Computed values

NiPd3Co2Fe2 (space group No. 10) (-0.8% equibiaxial strain in (001)) was studied in GGA-PBE, where its longest distance from Co to its first shell of neighbours equals 2.719 Å and its strain normal to the (001) plane equals 0.495 %.
NiCoFe14 (space group No. 65) (-0.5% equibiaxial strain in (001)) was studied in GGA-PBE, where its longest distance from Co to its first shell of neighbours equals 2.453 Å and its strain normal to the (001) plane equals 0.355 %.
NiCoB2 (space group No. 31) (ε_[100] = -0.5%, uniaxial) was studied in GGA-PBE, where its longest distance from Co to its first shell of neighbours equals 2.140 Å and its mean transverse strain equals 0.166 %.
CoKO2 (space group No. 67) (-2% equibiaxial strain in (110)) was studied in GGA-PBEsol, where its longest distance from Co to its first shell of neighbours equals 1.732 Å and its strain normal to the (110) plane equals 0.994 %.
Co3Ir2 (space group No. 71) (-2.25% equibiaxial strain in (001)) was studied in GGA-PBE, where its longest distance from Co to its first shell of neighbours equals 2.841 Å and its strain normal to the (001) plane equals 1.974 %.
NiCoFeMn (space group No. 25) was studied in GGA-PBEsol, where its longest distance from Co to its first shell of neighbours equals 2.478 Å.